Calculated properties

Compound; System; Method; Remark; log10 of the uptake selectivity for W(110) over SiO2 (ratio of rates) at 150 °C; log10 of the uptake selectivity for W(110) over SiO2 (ratio of rates) at 250 °C
bare W(110) versus amorphous SiO2 with 4.1 OH per nm²; "initial uptake of trimethylaluminium after the inhibitor acetic acid (100 Pa; a layer with a one-molecule gap in each cell wherever it stays), precursor at 10 Pa"; transition-state theory on r2SCAN+rVV10 (no better than guessing on published processes); "this method missed its lab check on sticking probabilities; first steps on ideal surfaces, not a film's selectivity; one patch of a glass that a learned potential made; the slab has a lower form; this approach missed its lab check on selectivity; uptake on SiO2 may be too low; uptake on W(110) is rough"; -8.7; -7.3